When an O vacancy with 2 N in place of 2 O beside it near the interface of monoclinic HfO2(001) on amorphous SiO2 (0.2 Å into the monoclinic HfO2 from interface 1) is calculated with DFT-HSE06 (remark: one site in one model; a metastable level; involves a charge at which two N have bonded as N2 or its anion; the defect moves or rebonds away from this site; its depth differs with its charge; this method missed its lab check), the (+6/+5) charge transition level above the VBM of monoclinic HfO2 is 2.95 eV.